Calculated properties

## amorphous SiO2 with 4.1 OH per nm², tetraisopropoxohafnium adsorbed, 1.45 nm² cell, gas at 10 Pa
transition-state theory on HSE06-D3(BJ)//r²SCAN+rVV10 results
remark: not checked against measurements; one patch of a glass that a learned potential made; the slab has a lower form
log₁₀ of the equilibrium fractional surface coverage of the undissociated molecule at 250 °C, reactions excluded: -1.2